Calculated properties

Compound & Space group & Case & measured & Theory & Remark & Result \\
\hline
CrS$_{2}$ & R3m, no. 160 & atomically thin sheet, thickness of 3 layers & - & rMGGAC & doubtful & ionization energy 5.9 eV \\
HfIn$_{6}$Zr$_{5}$ & Immm, no. 71 & Ta-on-Zr substitution (site 3 of 3), 1/15 substitution & - & DFT (PBEsol) & - & energy of substitution 1.2 eV \\
Al$_{2}$Co$_{3}$Ti$_{5}$ & P4/mmm, no. 123 & - & - & vdW-DF-C09 & - & calculated band gap 0.0 eV \\
Mg$_{6}$S$_{5}$Se(010) surface & C2/m, no. 12 & 16.6 Å thick film & - & HSE06 hybrid DFT & - & ionization energy 5.6 eV \\
Ni2AgSn & - & (100) film, about 9 Å thick ({0001} on the underlying hexagonal axes), with Bi for the outermost Sn & - & HSE06 hybrid DFT & - & density of electronic states g(E) within roughly 0.2 eV on either side of the Fermi level 0.294 states/eV per atom \\
AgAl$_{2}$Mn & P4/mmm, no. 123 & - & - & r2SCAN meta-GGA & - & density of electronic states g(E) within roughly 0.2 eV on either side of the Fermi level 0.367 states/eV per atom; mean magnitude of the group velocity on the Fermi surface 6.335 10⁵ m/s; spin polarisation near the Fermi level -12.66 %; largest on-site spin moment 3.102 Bohr magnetons \\
TaNb14Rh & P4/mmm & neutral Nb vacancy (site 5 of 5), 32-atom cell, from the pure elements & - & r2SCAN meta-GGA & - & energy of formation 3.1 eV \\
YCo2AlC & Cmcm & (100) surface, 3.8 Å film & - & r2SCAN+rVV10 & doubtful & density of electronic states g(E) within roughly 0.2 eV on either side of the Fermi level 0.768 states/eV per atom \\
rhombohedral LaGaO3 & R-3c & - & LaGaO3 (orthorhombic perovskite, Pnma): band gap 4.4 eV & PBEsol+D3 & - & calculated widest DOS gap near the Fermi level E$_{F}$ 3.521 eV; calculated energy of the lowest unoccupied state relative to the highest occupied state 3.521 eV \\
Al$_{3}$NP$_{2}$ & P6$_{3}$mc, no. 186 & neutral Al vacancy (next to 1 N), supercell of 48 atoms & - & PBE0 & doubtful & total spin moment per cell 0.500 Bohr magnetons; largest on-site spin moment 0.074 Bohr magnetons \\
Ba$_{2}$O$_{9}$V$_{3}$ & P2$_{1}$, no. 4 & Cl-on-O substitution (site 9 of 9), 1/18 substitution & - & HSE06 hybrid DFT & doubtful & calculated widest DOS gap near the Fermi level E$_{F}$ 2.776 eV \\
GaIr$_{2}$W & - & thin film exposing the (110) face, roughly 10 Å in thickness, outermost Ga sites occupied by Sn & - & DFT (PBEsol) & - & density of electronic states g(E) within roughly 0.2 eV on either side of the Fermi level 0.590 states/eV per atom \\
As$_{15}$Ge$_{8}$SiZn$_{8}$ & C2, no. 5 & - & - & r2SCAN meta-GGA & - & unit cell dimension a 11.30 Å; unit-cell parameter b 11.32 Å; unit-cell edge length c 12.55 Å \\
stannite CdCu$_{2}$SiTe$_{4}$ & I-42m, no. 121 & B-on-Cu substitution, 1/8 substitution & - & DFT (PBEsol) & - & energy of substitution 3.5 eV \\
Sc2As & P4/nmm & (001) surface, 14.8 Å film & - & vdW-DF-cx & doubtful: it includes the strain energy of another functional's geometry & surface energy γ 1.3 J/m2 \\
AgRb$_{2}$S$_{4}$Ta(010) surface & Fddd, no. 70 & 16.9 Å thick film & - & r2SCAN meta-GGA & - & ionization energy 5.0 eV \\
FGdS & P4/nmm, no. 129 & neutral Gd vacancy, supercell of 24 atoms & - & DFT (PBEsol) & - & average outward breathing displacement of the defect's nearest neighbours 0.181 Å; max. displacement of host atoms 0.183 Å \\
AuCu4 & Immm & (010) surface, 5.3 Å film & - & BEEF-vdW & doubtful: the k-mesh, or the interpolation on it, may be too coarse & work function φ 4.7 eV \\
CuNiP$_{2}$Sr(100) surface & I-4m2, no. 119 & 10.0 Å thick film & - & SevenNet-l3i5 (machine-learned potential) & - & surface energy γ 0.7 J/m2 \\
MoN & P3m1, no. 156 & Br-on-N substitution, 1/18 substitution & - & MACE-MPA-0 (machine-learned potential) & - & energy of substitution 5.7 eV \\
Ir$_{4}$Mg$_{3}$Zr & P4/mmm, no. 123 & neutral Zr vacancy, 32-atom supercell, referenced to the pure elements & - & OFR2 & doubtful: it includes the strain energy of another functional's geometry & energy of formation 6.4 eV \\
Ag4Cu5 & P3m1 & Au substituting for Ag (site 3 of 4), 3.57% Au & - & DFT (PBEsol) & - & density of electronic states g(E) within roughly 0.4 eV on either side of the Fermi level 0.293 states/eV per atom \\
C$_{2}$Ge$_{5}$Si$_{6}$Sn & P1, no. 1 & neutral Si vacancy (site 2 of 6), 28-atom supercell, referenced to the pure elements & - & MS1 & doubtful: it includes the strain energy of another functional's geometry & energy of formation 1.2 eV \\
AuNi$_{8}$ & I4/mmm, no. 139 & - & - & MACE-MPA-0 (machine-learned potential) & - & bulk modulus B$_{0}$ 190 GPa \\
Ca6VS7O & I4mm & - & - & DFT (PBEsol) & - & density ρ 2.631 g/cm3; mean nearest-neighbour distance 2.516 Å; unit cell dimension a 7.794 Å; unit-cell edge length c 11.05 Å; average nearest-neighbor distance for oxygen atoms 1.689 Å; average nearest-neighbor distance for sulfur atoms 2.577 Å \\
Ru2Ni & Cmcm & (001) surface, 4.2 Å film & - & r2SCAN meta-GGA & - & work function φ 5.1 eV \\
MgSSe$_{3}$Zn$_{3}$ & Cm, no. 8 & Sb-on-Mg substitution, 1/4 substitution & - & r2SCAN+rVV10 & - & energy of substitution 4.6 eV \\
Ba2TiMnSe6 & P-3m1 & (10-10) surface, 12.0 Å film & - & HSE06 hybrid DFT & not the ground state & largest on-site spin moment 3.504 Bohr magnetons \\
ilmenite-type CuO$_{3}$V & R-3, no. 148 & Y-on-vanadium substitution, 1/8 substitution & - & DFT (PBEsol) & - & total spin moment per cell 2 Bohr magnetons; largest on-site spin moment 0.277 Bohr magnetons \\
Y4RuCu2Zn & R-3m & Fe substituting for Cu, 1 in 8 & - & DFT (PBEsol) & - & energy of substitution 0.9 eV \\
C49-Si$_{2}$Ti(110) surface & - & 17.0 Å thick film & - & DFT-LDA & doubtful: it includes the strain energy of another functional's geometry & surface energy γ 2.3 J/m2 \\
Sn2ZnO3 & Pmmn & sheet, 1 layer & - & DFT-LDA & - & electron affinity χ 2.7 eV \\